CaHgO2 (space group P63/mmc), La substituting for Ca, 1 in 8; DFT (LDA); calculated largest energy gap near the Fermi level: 2.208 eV; calculated E_gap (HOMO-LUMO): 0.000 eV
AlB3N4 (space group P-43m); DFT-HSE06; calculated largest energy gap near the Fermi level: 4.965 eV; calculated E_gap (HOMO-LUMO): 4.965 eV